PbBeS2 [P3m1] by PBEsol → heat of formation -0.6 eV per atom
S3 Sn1 Te1 Ti1 [P3m1, trigonal], +0.5% (0001) biaxial strain by PBE+D3(BJ) → average volume per atom 23 Å³ per atom
Se2 V1, atomically thin sheet, lattice parameters set to NbSe2 values by r2SCAN → maximum local spin moment 1.330 μB
Mg4 O7 Zn3 [R3m, rhombohedral], at p = 4 GPa by PBE → m_e* 0.32 m_0
Cd1 O6 Zn5 [P3m1, trigonal] by HSE06@PBE → computed energy gap 1.7 eV
CdMnPI [Cm], -2% biaxial strain in the (001) plane by PBEsol → net magnetization 0.0 μ_B/atom
Al1 Ga1 Sc2 Se6 [R3, rhombohedral] by PBEsol (remark: doubtful) → orientationally averaged electronic relative permittivity ε_r,∞ 10.57, mean long-wavelength refractive index 3.251
Hf1 O8 Ti3 [C222, orthorhombic], +1.5% [100] uniaxial strain by GFN1-xTB (tight binding) → computed energy gap 1.6 eV